Calculated properties

CuAgAsP3 (P21/c) | DFT-HSE06 | computed band gap 0.85 eV
rutile titanium(IV) oxide (P42/mnm, #136) | DD-r²SCANH | computed band gap 3.45 eV [lab value: band gap 3.0 eV (rutile, direct)]
Mg3MoN4 (I-42m, #121) | DFT-HSE06 | computed band gap 3.72 eV
KLaP2Se6 (P21/c, #14) | DD-r²SCANH with spin-orbit coupling | computed band gap 3.37 eV
GeNbCl5F3 (P-1) | DD-r²SCANH with spin-orbit coupling | computed band gap 4.91 eV
Cu2Pd3 (I4/mmm, #139) | DFT-r2SCAN | computed band gap 0.00 eV
Be4GeTe5 (P3m1, #156) | DFT-HSE06 | computed band gap 1.09 eV
F6SnZr (R-3, #148) | DFT-HSE06 | computed band gap 5.38 eV
CoGeV (Pnma, #62) | DFT-r2SCAN | computed band gap 0.00 eV
CdPo (cadmium polonide) (F-43m, #216) | DFT-HSE06 (remark: without spin-orbit coupling) | computed band gap 0.18 eV
AsCa2Lu2NaS4 (C2/m, #12) | TASK | computed band gap 1.45 eV
In4S3Se (R3m, #160) | DD-RSH-CAM with spin-orbit coupling | computed band gap 1.87 eV